{"formula": "B4 zinc oxide", "case": "arsenic substitutional on oxygen (AsO), spin magnetic moments of 0 and 1 μB in charge states +5 and +4, respectively, metastable in charge state +5", "xc": "HSE", "remark": "it has rearranged away from the named sites; one charge is never the lowest (negative U); the same atoms are lower as another defect; an unsure charge correction; such values missed their lab check", "relaxation energy (charge +5, from the geometry of charge +4) [eV]": 2.32}
{"formula": "zinc blende GeSi", "sg": "F-43m", "case": "manganese substitutional on germanium (MnGe)", "xc": "r2SCAN with HSE06 band edges", "remark": "unreliable, as a larger cell changes the relaxation energy greatly; this method missed its lab check on levels", "relaxation energy (hole capture at charge -1) [eV]": 0.13}
{"formula": "zinc blende aluminum arsenide", "sg": "F-43m", "case": "aluminum vacancy (VAl), spin state with total moment 3 μB for defect charge 0 and 2 μB for defect charge -1", "xc": "r²SCAN", "remark": "the spin is unsure; such values missed their lab check", "relaxation energy (charge 0, from the geometry of charge -1) [eV]": 0.21, "Huang Rhys factor (charge 0, from the geometry of charge -1)": 15, "effective phonon energy (charge 0, along the 0/-1 configuration coordinate) [meV]": 12, "relaxation energy (charge -1, from the geometry of charge 0) [eV]": 0.19, "Huang Rhys factor (charge -1, from the geometry of charge 0)": 12, "effective phonon energy (charge -1, along the 0/-1 configuration coordinate) [meV]": 14}
{"formula": "4H-silicon carbide", "sg": "P6_3mc", "case": "carbon vacancy adjacent to hydrogen at an interstitial site (V(C)–H(i)), at a cubic (k) C lattice site, total spin moment 0 μB in the +1 charge state and 1 μB in the 0 charge state", "xc": "HISS", "remark": "such values missed their lab check", "relaxation energy (charge +1, from the geometry of charge 0) [eV]": 0.50, "Huang Rhys factor (charge +1, from the geometry of charge 0)": 9.0, "effective phonon energy (charge +1, along the +1/0 configuration coordinate) [meV]": 49, "relaxation energy (charge 0, from the geometry of charge +1) [eV]": 0.48, "Huang Rhys factor (charge 0, from the geometry of charge +1)": 9.2, "effective phonon energy (charge 0, along the +1/0 configuration coordinate) [meV]": 46}